compound, symmetry, case, theory, E_vac − E_F [eV]
C2N2Nb3Zr (11-20), P3m1, 7.7 Å thick film, GGA-PBEsol, 3.90
ordered Zr0.5Ti0.5Ge (11-20), P-6m2, 7.9 Å thick film, GGA-PBEsol, 4.20
La3Mg (111), Pm-3m, 8.7 Å thick film, GGA-PBEsol, 3.10
MoAl12, Im-3, "(001) surface, 11.4 Å film", LDA, 4.16
AlNbRu2 (110), P4/mmm, 4.4 Å thick film, PW91, 4.60
tungsten digermanide (100), I4/mmm, 5.0 Å thick film, r2SCAN+rVV10, 4.87
magnesia, -, "(110)-oriented slab, thickness ~7 Å, Ni replacing the outermost Mg atoms", LDA, 5.77
MgPb, -, "(100)-oriented slab, slab thickness of about 11 Å, indexed in the ordered cell, Mg atoms nearest the surface replaced with Li", LDA, 3.84
CoFe2MnNi2 (001), P2/m, 6.1 Å thick film, GGA-PBE, 4.77
tungsten disilicide, -, "(0001)-oriented slab, thickness ~9 Å, Ta replacing the outermost W atoms", GGA-PBEsol, 3.94
Ti2AlC MAX phase, P63/mmc, "(10-10) surface, 10.6 Å film", GGA-PBEsol, 3.26
molybdenum phosphide (10-10), P63/mmc, 5.5 Å thick film, LDA, 4.99